DFT results

[r2SCAN with HSE06 band edges] benitoite-type BaSi4O9, iron dopant on a silicon site, site 2c at 1/3 2/3 0: transition level above valence band (+1/0) = 1.39 eV, transition level below conduction band (+1/0) = 4.80 eV, transition level above valence band (0/-1) = 2.30 eV, transition level below conduction band (0/-1) = 3.89 eV, transition level above valence band (-1/-2) = 5.71 eV, transition level below conduction band (-1/-2) = 0.48 eV
[DFT (r2SCAN)] zinc(II) sulfide, migration of the helium interstitial, zinc-blende, neutral (remark: this method missed its lab check): migration barrier (in all three dimensions) = 0.71 eV